Simulation summary

When a neutral C vacancy in UZr2C3 (space group Fddd) (C-rich) is calculated with r²SCAN, the formation energy E_f is 1.9 eV.
We ran HSE06 on Al4B6O15 (space group P21, #4) and found that its calculated smallest direct gap is 6.91 eV.
When a CeTh3Fe4Si4(0 0 1) slab (space group P4mm, #99) is calculated with RPBE (remark: on the Th side of (001), next to Si and Th), the RPBE activation energy for N2* dissociation is 0.61 eV and the RPBE transition-state energy for N2 dissociation is 0.34 eV.
When the (11-20) surface of NiSe (space group R3m) is calculated with r²SCAN, the WF is 5.1 eV.
When zirconium nitride (space group P63/mmc, #194) is calculated with GGA-PBEsol, the net magnetization is 0.0 μ_B/atom.
We ran r²SCAN on KHg4In2 (space group I4/mmm, #139) and found that its formation enthalpy is -0.1 eV/atom.
When thallium metavanadate (space group Pbcm, #57) is calculated with r²SCAN+U, the density ρ is 6.04 g/cm³. Experiment gives it a density of 6.09 g/cm³ (290 K).
We ran r²SCAN on a Mn6Ni5CuAl4(11-20) slab (space group R3m, #160) and found that its WF is 4.6 eV.
When the (100) surface of NaLiMgGeSe4 (space group I-4) is calculated with r²SCAN+rVV10, the ionization energy is 6.2 eV.
We ran r²SCAN on MnMoN2 (space group Pbcm, #57) and found that its mean atomic volume is 10 Å³/atom.
When TaW3Mo16N10 (space group Imm2) is calculated with r²SCAN, the incompressibility is 303 GPa.
When Y3Bi2I2 (space group R-3m, #166) is calculated with r²SCAN+D4, the rigidity modulus is 15 GPa and the Young modulus is 39 GPa.
We ran r²SCAN on Pb2Y4N3 (space group P-3m1, #164) and found that its average surface energy γ_avg of the Wulff particle is 0.49 J m⁻², its area fraction of the dominant facet family in the Wulff shape is 62 %, its equilibrium crystal shape (ECS) flatness is 3.61, its elongation of the crystal's equilibrium form is 1, its equilibrium crystal shape (ECS) sphericity Ψ is 0.67 and its 5 nm particle formation energy is -1.250 eV/atom.
When Hf5Si3 (space group I4/mcm, #140) is calculated with r²SCAN, the average energy of a set of vacancies is 1.95 eV.
We ran r²SCAN on VRuSi (space group Pnma) and found that its mean atomic volume is 14 Å³/atom.
We ran r²SCAN on Pd16In8Ga8H (space group Amm2) (no spin) and found that its mean atomic volume is 17 Å³/atom.
When Ga2Cr7Te16 (space group R-3m, #166) is calculated with r²SCAN+rVV10, the mean atomic volume is 27 Å³/atom.
We ran HSE06 on CuHf3V8O24 (space group P-1) and found that its formation enthalpy is -2.7 eV/atom.
We ran r²SCAN+rVV10 on PbGe4O10 (space group Pnnm) and found that its formation enthalpy is -1.7 eV/atom.
When Ir2B3 (space group P63/mmc) is calculated with r²SCAN, the mean atomic volume is 10 Å³/atom.
When CsSc24As20Te8 (space group P3m1) is calculated with r²SCAN, the net magnetization is 0.0 μ_B/atom.
We ran r²SCAN on ScHfCu2As3 (space group R3m) and found that its incompressibility is 109 GPa.
When CuGaSi2O6 (space group C2/c, #15) is calculated with r²SCAN, the calculated energy gap is 2.4 eV.
When Rb5NaAl3O3(BO3)3 (space group P1, #1) is calculated with r²SCAN, the mean atomic volume is 16 Å³/atom.